Calculated properties

CoFe3In3SnO12 (Cmc21); r2SCAN+U; spin-spiral stabilization energy relative to the most stable collinear configuration: 10.5 meV per magnetic atom; spin-spiral period: 10 Å; spin-spiral rotation angle per unit length: 375 ° per nm
Sr2Ru2O7 (Ima2); r2SCAN; spin-spiral stabilization energy relative to the most stable collinear configuration: 0.0 meV per magnetic atom; spin-spiral rotation angle per unit length: 0 ° per nm; deviation from collinearity of the nearest mutually rotated spins in the spin spiral: 0.00 °; relative reduction in the energy cost of a spin twist due to competing magnetic couplings: 45 %
CaMg3VO5 (R3m); r2SCAN+U; spin-spiral stabilization energy relative to the most stable collinear configuration: 8.1 meV per magnetic atom; spin-spiral rotation angle per unit length: 391 ° per nm; spin-spiral period: 9 Å; deviation from collinearity of the nearest mutually rotated spins in the spin spiral: 60 °
B2 CoGa (Pm-3m); r2SCAN; spin-spiral stabilization energy relative to the most stable collinear configuration: 0.0 meV per magnetic atom; spin-spiral rotation angle per unit length: 0 ° per nm; deviation from collinearity of the nearest mutually rotated spins in the spin spiral: 0.00 °
perovskite ScVO3; r2SCAN+U; spin-spiral stabilization energy relative to the most stable collinear configuration: 0.0 meV per magnetic atom; spin-spiral rotation angle per unit length: 0 ° per nm; deviation from collinearity of the nearest mutually rotated spins in the spin spiral: 0.00 °; relative reduction in the energy cost of a spin twist due to competing magnetic couplings: 25 %
rhombohedral Cs2Cu3TiF12 (R-3m); r2SCAN+U; spin-spiral stabilization energy relative to the most stable collinear configuration: 0.0 meV per magnetic atom; spin-spiral rotation angle per unit length: 0 ° per nm; deviation from collinearity of the nearest mutually rotated spins in the spin spiral: 0.00 °
hexagonal Zn2Fe3In6VO18 (P-62m); r2SCAN+U; spin-spiral stabilization energy relative to the most stable collinear configuration: 0.0 meV per magnetic atom; spin-spiral rotation angle per unit length: 0 ° per nm; deviation from collinearity of the nearest mutually rotated spins in the spin spiral: 0.00 °
MnFe2Pt (P4/mmm); r2SCAN; spin-spiral stabilization energy relative to the most stable collinear configuration: 0.0 meV per magnetic atom; spin-spiral rotation angle per unit length: 0 ° per nm; deviation from collinearity of the nearest mutually rotated spins in the spin spiral: 0.00 °; relative reduction in the energy cost of a spin twist due to competing magnetic couplings: 25 %
hexagonal Re2FeB (P6_3/mmc); r2SCAN; spin-spiral stabilization energy relative to the most stable collinear configuration: 0.0 meV per magnetic atom; spin-spiral rotation angle per unit length: 0 ° per nm; deviation from collinearity of the nearest mutually rotated spins in the spin spiral: 0.00 °
FeO (C2/c); r2SCAN+U; spin-spiral stabilization energy relative to the most stable collinear configuration: 0.0 meV per magnetic atom; relative reduction in the energy cost of a spin twist due to competing magnetic couplings: 10 %; deviation from collinearity of the nearest mutually rotated spins in the spin spiral: 0.00 °; spin-spiral rotation angle per unit length: 0 ° per nm
rhombohedral BaCa2MnPHF4 (R3m); r2SCAN; spin-spiral stabilization energy relative to the most stable collinear configuration: 17.3 meV per magnetic atom; spin-spiral rotation angle per unit length: 294 ° per nm; spin-spiral period: 12 Å; deviation from collinearity of the nearest mutually rotated spins in the spin spiral: 60 °
tetragonal BaCo2Ge2 (I4/mmm); r2SCAN; spin-spiral stabilization energy relative to the most stable collinear configuration: 0.0 meV per magnetic atom; spin-spiral rotation angle per unit length: 0 ° per nm; deviation from collinearity of the nearest mutually rotated spins in the spin spiral: 0.00 °; relative reduction in the energy cost of a spin twist due to competing magnetic couplings: 0.00 %
triclinic FeP2TeO8 (P-1); r2SCAN+U; spin-spiral stabilization energy relative to the most stable collinear configuration: 0.0 meV per magnetic atom; deviation from collinearity of the nearest mutually rotated spins in the spin spiral: 0.00 °; spin-spiral rotation angle per unit length: 0 ° per nm
trigonal La7Ti4OsO21 (P-3c1); r2SCAN+U; spin-spiral stabilization energy relative to the most stable collinear configuration: 2.9 meV per magnetic atom; spin-spiral period: 8 Å; deviation from collinearity of the nearest mutually rotated spins in the spin spiral: 60 °; spin-spiral rotation angle per unit length: 430 ° per nm
Fe4Co (I4/mmm); r2SCAN; spin-spiral stabilization energy relative to the most stable collinear configuration: 0.0 meV per magnetic atom; relative reduction in the energy cost of a spin twist due to competing magnetic couplings: 35 %; deviation from collinearity of the nearest mutually rotated spins in the spin spiral: 0.00 °; spin-spiral rotation angle per unit length: 0 ° per nm
trigonal Na4Mn2Sc3RhO10 (P3m1); r2SCAN; spin-spiral stabilization energy relative to the most stable collinear configuration: 5.3 meV per magnetic atom; deviation from collinearity of the nearest mutually rotated spins in the spin spiral: 70 °